Within transition-state theory on optB88-vdW//r2SCAN+rVV10, the reaction toluidine → C7H8N* + H* (by N-H scission; toluidine = p-toluidine) on clean copper (111) surface (0.88 nm² supercell, gas pressure 10 Pa) (remark: r2SCAN+rVV10 missed its lab check on sticking probabilities; assumes that the H is carried off) is found to have a common logarithm of the net per-site reaction rate in s⁻¹ at 150 °C, competition from other reactions ignored of -5.6, a common logarithm of the net per-site reaction rate in s⁻¹ at 250 °C, competition from other reactions ignored of -4.8, a common logarithm of the net per-site reaction rate in s⁻¹ at 350 °C, competition from other reactions ignored of -4.2 and a common logarithm of the net per-site reaction rate in s⁻¹ at 450 °C, competition from other reactions ignored of -3.7. Within transition-state theory on rev-vdW-DF2//r2SCAN+rVV10, the reaction SiMe2Cl2 → C2H5Cl2Si* + H* (by C-H scission; SiMe2Cl2 = dichlorodimethylsilane) on clean ruthenium (0001) surface (1.01 nm² supercell, gas pressure 10 Pa) (remark: this method missed its lab check on sticking probabilities; assumes that the H is carried off) is found to have a common logarithm of the net per-site reaction rate in s⁻¹ at 150 °C, competition from other reactions ignored of 2.5, a common logarithm of the net per-site reaction rate in s⁻¹ at 250 °C, competition from other reactions ignored of 2.0, a common logarithm of the net per-site reaction rate in s⁻¹ at 350 °C, competition from other reactions ignored of 1.6 and a common logarithm of the net per-site reaction rate in s⁻¹ at 450 °C, competition from other reactions ignored of 1.4. Within transition-state theory on r2SCAN+rVV10, the reaction [C6H5N]H* + Ti(NMe2)4 → [C6H5N]Ti(NMe2)3* + HNMe2 (Ti(NMe2)4 = tetrakis(dimethylamido)titanium) at a full inhibitor layer of aniline (bound by aniline + OH* → C6H6N* + H2O; 2.7 per nm²) on amorphous TiO2 surface bearing 4.1 OH groups per nm² (1.46 nm² supercell, gas pressure 10 Pa) (remark: not checked against measurements; one patch of a glass that a learned potential made; with estimated vibrations) is found to have a common logarithm of the net per-site reaction rate in s⁻¹ at 150 °C, competition from other reactions ignored of -6.4, a common logarithm of the net per-site reaction rate in s⁻¹ at 250 °C, competition from other reactions ignored of -6.5 and a common logarithm of the net per-site reaction rate in s⁻¹ at 350 °C, competition from other reactions ignored of -6.5. Within transition-state theory on HSE06-D3(BJ)//r2SCAN+rVV10, the reaction RuO4 → RuO4* (in which the surface's Si-N bond parts) at a full inhibitor layer of butanoic acid (bound by nPrCOOH + NH2* → C4H7O2* + NH3; 4.3 per nm²) on amorphous Si3N4 film surface with NH2 and NH site densities of 4.3 and 4.3 nm⁻², respectively (1.16 nm² supercell, gas pressure 10 Pa) (remark: not checked against measurements; from a constrained structure, not a true saddle; its edge-sharing tetrahedra may be unusually reactive; its electronic state is in doubt; one patch of a glass that a learned potential made; the final products' energy is unknown; the slab has a lower form; with estimated vibrations) is found to have a common logarithm of the net per-site reaction rate in s⁻¹ at 150 °C, competition from other reactions ignored of -52.3, a common logarithm of the net per-site reaction rate in s⁻¹ at 250 °C, competition from other reactions ignored of -42.1 and a common logarithm of the net per-site reaction rate in s⁻¹ at 350 °C, competition from other reactions ignored of -35.2. The reaction Mo(CO)6 → Mo(CO)5* + CO* at a full inhibitor layer of (dimethylamino)trimethylsilane (bound by SiMe3(NMe2) → SiC5H14N* + ½ H2; 2.0 per nm²), less one molecule per cell, on clean tungsten (110) surface (1.48 nm² supercell, gas pressure 10 Pa) was studied in transition-state theory on r2SCAN+rVV10 (remark: not checked against measurements; an upper limit; other bonds change too; with estimated vibrations), where its common logarithm of the net per-site reaction rate in s⁻¹ at 150 °C, competition from other reactions ignored equals 4.2, its common logarithm of the net per-site reaction rate in s⁻¹ at 250 °C, competition from other reactions ignored equals 4.2 and its common logarithm of the net per-site reaction rate in s⁻¹ at 350 °C, competition from other reactions ignored equals 4.1. The reaction O-[C4H12NSi]* + HfI4 → O-HfI3* + [C4H12NSi]I at a full inhibitor layer of bis(dimethylamino)dimethylsilane (bound by SiMe2(NMe2)2 + H* → SiC4H12N* + C2H7N; 1.7 per nm²) on amorphous HfO2 surface bearing 6.7 OH groups per nm² (1.19 nm² supercell, gas pressure 10 Pa) was studied in transition-state theory on ωB97M-V//r2SCAN+rVV10 (remark: not checked against measurements; an unconfirmed saddle; one patch of a glass that a learned potential made; with estimated vibrations), where its common logarithm of the net per-site reaction rate in s⁻¹ at 150 °C, competition from other reactions ignored equals -14.7, its common logarithm of the net per-site reaction rate in s⁻¹ at 250 °C, competition from other reactions ignored equals -12.4 and its common logarithm of the net per-site reaction rate in s⁻¹ at 350 °C, competition from other reactions ignored equals -10.8. The reaction H2 → H* + H* (with one H going to the surface's N) on bare TiN(100) surface (1.16 nm² supercell, gas pressure 10 Pa) was studied in transition-state theory on r2SCAN+rVV10 (remark: this method missed its lab check on barriers; the product can fall back, so it assumes a further step that takes 1 s; with estimated vibrations), where its common logarithm of the net per-site reaction rate in s⁻¹ at 150 °C, competition from other reactions ignored equals -17.5, its common logarithm of the net per-site reaction rate in s⁻¹ at 250 °C, competition from other reactions ignored equals -16.1, its common logarithm of the net per-site reaction rate in s⁻¹ at 350 °C, competition from other reactions ignored equals -15.2 and its common logarithm of the net per-site reaction rate in s⁻¹ at 450 °C, competition from other reactions ignored equals -14.5. Within transition-state theory on ωB97M-V//r2SCAN+rVV10, the reaction tBuCOOH → O2CtBu* + H* (by O-H scission, opening one of the surface's Si-O bonds; tBuCOOH = pivalic acid) on amorphous SiO2 surface bearing 4.1 OH groups per nm² (1.45 nm² supercell, gas pressure 10 Pa) (remark: r2SCAN+rVV10 missed its lab check on sticking probabilities; one patch of a glass that a learned potential made; the product can fall back, so it assumes a further step that takes 1 s; the slab has a lower form; with estimated vibrations) is found to have a common logarithm of the net per-site reaction rate in s⁻¹ at 150 °C, competition from other reactions ignored of -5.2, a common logarithm of the net per-site reaction rate in s⁻¹ at 250 °C, competition from other reactions ignored of -6.9, a common logarithm of the net per-site reaction rate in s⁻¹ at 350 °C, competition from other reactions ignored of -8.2 and a common logarithm of the net per-site reaction rate in s⁻¹ at 450 °C, competition from other reactions ignored of -9.1. Within transition-state theory on HSE06-D3(BJ)//r2SCAN+rVV10, the reaction [C4H9O3P]H* + HfCl4 → [C4H9O3P]HfCl3* + HCl at a full inhibitor layer of butylphosphonic acid (bound by BuPO3H2 + OH* → PC4H10O3* + H2O; 4.7 per nm²), less one molecule per cell, on amorphous Ta2O5 with 4.7 OH per nm² (1.27 nm² cell, gas at 10 Pa) (remark: not checked against measurements; a chelated product may be lower; from a constrained structure, not a true saddle; one patch of a glass that a learned potential made; the products lie above the transition state; the reference layer relaxed to a lower form; the slab has a lower form; with estimated vibrations) is found to have a common logarithm of the net per-site reaction rate in s⁻¹ at 150 °C, competition from other reactions ignored of 1.1, a common logarithm of the net per-site reaction rate in s⁻¹ at 250 °C, competition from other reactions ignored of 3.7 and a common logarithm of the net per-site reaction rate in s⁻¹ at 350 °C, competition from other reactions ignored of 4.1. Within transition-state theory on ωB97M-V//r2SCAN+rVV10, the reaction O-H* + Ru(tmm)(CO)3 → O-Ru(CO)3(tmm·H)* (Ru(tmm)(CO)3 = tricarbonyl(trimethylenemethane)ruthenium) on hydroxylated monoclinic ZrO2(-111) with 4.5 bridging OH nm⁻² (1.33 nm² supercell, gas pressure 10 Pa) (remark: r2SCAN+rVV10 missed its lab check on sticking probabilities; a lower path may exist; the product can fall back, so it assumes a further step that takes 1 s; with estimated vibrations) is found to have a common logarithm of the net per-site reaction rate in s⁻¹ at 150 °C, competition from other reactions ignored of -7.9, a common logarithm of the net per-site reaction rate in s⁻¹ at 250 °C, competition from other reactions ignored of -9.0, a common logarithm of the net per-site reaction rate in s⁻¹ at 350 °C, competition from other reactions ignored of -9.7 and a common logarithm of the net per-site reaction rate in s⁻¹ at 450 °C, competition from other reactions ignored of -10.2. The reaction Ru(EtCp)(NC4H4) → RuC11H13N(H)* (in which the surface's O-H bond parts, with what it took from the surface in brackets; Ru(EtCp)(NC4H4) = (ethylcyclopentadienyl)(pyrrolyl)ruthenium) on amorphous MoO3 with 4.1 OH per nm² (a model of molybdenum's native oxide) (1.46 nm² cell, gas at 10 Pa) was studied in transition-state theory on r2SCAN+rVV10 (remark: this method missed its lab check on sticking probabilities; a higher saddle may lie on the way; no saddle was found; one patch of a glass that a learned potential made; the product can fall back, so it assumes a further step that takes 1 s), where its common logarithm of the net per-site reaction rate in s⁻¹ at 150 °C, competition from other reactions ignored equals 4.2, its common logarithm of the net per-site reaction rate in s⁻¹ at 250 °C, competition from other reactions ignored equals 1.6, its common logarithm of the net per-site reaction rate in s⁻¹ at 350 °C, competition from other reactions ignored equals -1.1 and its common logarithm of the net per-site reaction rate in s⁻¹ at 450 °C, competition from other reactions ignored equals -2.9. The reaction O-H* + AlMe2(OiPr) → O-AlMe(OiPr)* + CH4 (AlMe2(OiPr) = isopropoxodimethylaluminium) at a full inhibitor layer of acetic acid (bound by AcOH + OH* → C2H3O2* + H2O; 5.4 per nm²), less one molecule per cell, on amorphous Al2O3 with 7.2 OH per nm² (1.11 nm² cell, gas at 10 Pa) was studied in transition-state theory on HSE06-D3(BJ)//r2SCAN+rVV10 (remark: not checked against measurements; one patch of a glass that a learned potential made; the reference layer relaxed to a lower form; the slab has a lower form; with estimated vibrations), where its common logarithm of the net per-site reaction rate in s⁻¹ at 150 °C, competition from other reactions ignored equals -5.4, its common logarithm of the net per-site reaction rate in s⁻¹ at 250 °C, competition from other reactions ignored equals -3.8 and its common logarithm of the net per-site reaction rate in s⁻¹ at 350 °C, competition from other reactions ignored equals -3.8. The reaction Ru(tmm)(CO)3 → Ru(tmm)(CO)2* + CO* (Ru(tmm)(CO)3 = tricarbonyl(trimethylenemethane)ruthenium) at a full inhibitor layer of ethanol (bound by EtOH → C2H5O* + ½ H2; 4.2 per nm²) on clean platinum (111) surface (1.67 nm² supercell, gas pressure 10 Pa) was studied in transition-state theory on rev-vdW-DF2//r2SCAN+rVV10 (remark: not checked against measurements; from a constrained structure, not a true saddle; the reference layer relaxed to a lower form; the top may be a constrained point on the way into the layer; with estimated vibrations), where its common logarithm of the net per-site reaction rate in s⁻¹ at 150 °C, competition from other reactions ignored equals -25.1, its common logarithm of the net per-site reaction rate in s⁻¹ at 250 °C, competition from other reactions ignored equals -20.7 and its common logarithm of the net per-site reaction rate in s⁻¹ at 350 °C, competition from other reactions ignored equals -17.7. The reaction O-[C4H12NSi]* + HfCl4 → O-HfCl3* + [C4H12NSi]Cl at a full inhibitor layer of bis(dimethylamino)dimethylsilane (bound by SiMe2(NMe2)2 + H* → SiC4H12N* + C2H7N; 1.4 per nm²) on Cu2O(100) with 5.6 bridging OH per nm² (a model of copper's native oxide) (1.43 nm² cell, gas at 10 Pa) was studied in transition-state theory on r2SCAN+rVV10 (remark: not checked against measurements; with estimated vibrations), where its common logarithm of the net per-site reaction rate in s⁻¹ at 150 °C, competition from other reactions ignored equals -12.6, its common logarithm of the net per-site reaction rate in s⁻¹ at 250 °C, competition from other reactions ignored equals -7.7 and its common logarithm of the net per-site reaction rate in s⁻¹ at 350 °C, competition from other reactions ignored equals -4.4. Within transition-state theory on HSE06-D3(BJ)//r2SCAN+rVV10, the reaction Ru(tmm)(CO)3 → Ru(tmm)(CO)2* + CO (Ru(tmm)(CO)3 = tricarbonyl(trimethylenemethane)ruthenium) at a full inhibitor layer of (dimethylamino)trimethylsilane (bound by SiMe3(NMe2) + H* → SiC3H9* + C2H7N; 2.5 per nm²) on amorphous Si2N2O with 1.7 NH2, 3.4 OH and 3.4 NH per nm² (1.18 nm² cell, gas at 10 Pa) (remark: not checked against measurements; a spectator ligand has slipped on or left its metal; from a constrained structure, not a true saddle; its edge-sharing tetrahedra may be unusually reactive; one patch of a glass that a learned potential made; the slab has a lower form; with estimated vibrations) is found to have a common logarithm of the net per-site reaction rate in s⁻¹ at 150 °C, competition from other reactions ignored of -28.2, a common logarithm of the net per-site reaction rate in s⁻¹ at 250 °C, competition from other reactions ignored of -22.8 and a common logarithm of the net per-site reaction rate in s⁻¹ at 350 °C, competition from other reactions ignored of -19.1. The reaction MoOF4 → MoOF4* (between the inhibitors) at a full inhibitor layer of butanethiol (bound by BuSH → C4H9S* + ½ H2; 5.9 per nm²), less one molecule per cell, on bare Mo(110) (1.54 nm² cell, gas at 10 Pa) was studied in transition-state theory on rev-vdW-DF2//r2SCAN+rVV10 (remark: not checked against measurements; from a constrained structure, not a true saddle; other bonds change too; the adsorbed precursor is ionized, so this holds only at about one per cell; the inhibitors move aside, over an unknown barrier; the top may be a constrained point on the way into the layer; with estimated vibrations), where its common logarithm of the net per-site reaction rate in s⁻¹ at 250 °C, competition from other reactions ignored equals 4.2, its common logarithm of the net per-site reaction rate in s⁻¹ at 400 °C, competition from other reactions ignored equals 4.2 and its common logarithm of the net per-site reaction rate in s⁻¹ at 550 °C, competition from other reactions ignored equals 3.3.